orthorhombic CuRb2S4Ta (space group Fddd, orthorhombic), temperature: 300, bands: hse06, carriers: holes, doping: 19 | AMSET (r2SCAN's bands fitted to HSE06's, with spin-orbit coupling) | AMSET hole drift mobility at room temperature: 2 cm²/(V s) | AMSET-calculated p-type mobility at room temperature along the axis with the second-highest mobility: 2 cm²/(V s) | ratio of POP to total scattering rate for holes in the pristine crystal at room temperature: 99 % | intrinsic hole–polar-phonon scattering rate at room temperature: 519.4 per ps | μh (p = 10¹⁹ cm⁻³, 300 K, AMSET): 5 cm²/(V s) | p-type conductivity at p = 10¹⁹ cm⁻³ and 300 K (AMSET): 8 S/cm
LiRhS2 (space group P-3m1), temperature: 300, bands: hse06, carriers: holes, doping: 19 | AMSET without the carriers' screening of phonons (r2SCAN's bands fitted to HSE06's, with spin-orbit coupling) | AMSET hole drift mobility at room temperature: 35 cm²/(V s) | AMSET-calculated p-type mobility at room temperature along the axis with the second-highest mobility: 46 cm²/(V s) | ratio of POP to total scattering rate for holes in the pristine crystal at room temperature: 85 % | intrinsic hole–polar-phonon scattering rate at room temperature: 30.8 per ps | μh (p = 10¹⁹ cm⁻³, 300 K, AMSET): 19 cm²/(V s) | p-type conductivity at p = 10¹⁹ cm⁻³ and 300 K (AMSET): 31 S/cm
tetragonal CuMgRbSe2 (space group I-4m2, tetragonal), temperature: 300, carriers: holes, doping: 19 | AMSET in r2SCAN with spin-orbit coupling | AMSET hole drift mobility at room temperature: 3 cm²/(V s) | AMSET-predicted Seebeck coefficient α at nh = 10¹⁹ cm⁻³ and T = 300 K: 511 uV/K | peak thermoelectric power factor (PF) for holes calculated with AMSET at room temperature: 37.9 μW/(cm K²)
pyrite-type MgSe2, temperature: 300, carriers: holes, doping: 19 | AMSET in r2SCAN with spin-orbit coupling | AMSET hole drift mobility at room temperature: 30 cm²/(V s) | AMSET-predicted Seebeck coefficient α at nh = 10¹⁹ cm⁻³ and T = 300 K: 438 uV/K | peak thermoelectric power factor (PF) for holes calculated with AMSET at room temperature: 54.5 μW/(cm K²)
pre-perovskite O3PbTi (space group I4/m, tetragonal), temperature: 300, bands: hse06, carriers: holes, doping: 19 | AMSET (r2SCAN's bands fitted to HSE06's, with spin-orbit coupling) | AMSET hole drift mobility at room temperature: 12 cm²/(V s) | AMSET-calculated p-type mobility at room temperature along the axis with the second-highest mobility: 15 cm²/(V s) | ratio of POP to total scattering rate for holes in the pristine crystal at room temperature: 100 % | intrinsic hole–polar-phonon scattering rate at room temperature: 136.6 per ps | μh (p = 10¹⁹ cm⁻³, 300 K, AMSET): 18 cm²/(V s) | p-type conductivity at p = 10¹⁹ cm⁻³ and 300 K (AMSET): 29 S/cm
orthorhombic CsCuO2 (space group Cmcm, orthorhombic) | AMSET (r2SCAN's bands fitted to HSE06's, with spin-orbit coupling) | AMSET hole drift mobility at room temperature: 1 cm²/(V s) | AMSET-predicted Seebeck coefficient α at nh = 10¹⁹ cm⁻³ and T = 300 K: 517 uV/K | p-type conductivity at p = 10¹⁹ cm⁻³ and 300 K (AMSET): 2 S/cm | AMSET-calculated p-type mobility at room temperature along the axis with the second-highest mobility: 1 cm²/(V s) | μh (p = 10¹⁹ cm⁻³, 300 K, AMSET): 2 cm²/(V s) | intrinsic hole–polar-phonon scattering rate at room temperature: 582.5 per ps
defect chalcopyrite HgIn2Te4 (space group I-4, tetragonal) | AMSET without the carriers' screening of phonons (r2SCAN's bands fitted to HSE06's, with spin-orbit coupling) | AMSET hole drift mobility at room temperature: 98 cm²/(V s) | AMSET-predicted Seebeck coefficient α at nh = 10¹⁹ cm⁻³ and T = 300 K: 182 uV/K | p-type conductivity at p = 10¹⁹ cm⁻³ and 300 K (AMSET): 86 S/cm | AMSET-calculated p-type mobility at room temperature along the axis with the second-highest mobility: 116 cm²/(V s) | μh (p = 10¹⁹ cm⁻³, 300 K, AMSET): 54 cm²/(V s) | intrinsic hole–polar-phonon scattering rate at room temperature: 46.4 per ps [measured: HgIn2Te4 (defect stannite, I-42m): hole mobility = 140 cm²/(V s) (298 K, p-type, approximate value)]
hexagonal HPoY (space group P-6m2, hexagonal), temperature: 300, bands: hse06, carriers: holes, doping: 19 | AMSET (r2SCAN's bands fitted to HSE06's, with spin-orbit coupling) | AMSET hole drift mobility at room temperature: 191 cm²/(V s) | AMSET-calculated p-type mobility at room temperature along the axis with the second-highest mobility: 252 cm²/(V s) | ratio of POP to total scattering rate for holes in the pristine crystal at room temperature: 96 % | intrinsic hole–polar-phonon scattering rate at room temperature: 21.2 per ps | μh (p = 10¹⁹ cm⁻³, 300 K, AMSET): 185 cm²/(V s) | p-type conductivity at p = 10¹⁹ cm⁻³ and 300 K (AMSET): 297 S/cm
CuAu-ordered CuAlSe2 (space group P-4m2), temperature: 300, carriers: holes, doping: 19 | AMSET in r2SCAN with spin-orbit coupling | AMSET hole drift mobility at room temperature: 46 cm²/(V s) | AMSET-predicted Seebeck coefficient α at nh = 10¹⁹ cm⁻³ and T = 300 K: 357 uV/K